crystal, space group, functional, remark, formation energy referenced to the Pm phases of NbSnS3Se and NbSnTe3Se [meV per atom]
NbSnTeS2Se, "Cm, #8", LDA, doubtful: it includes the strain energy of another functional's geometry, 30.97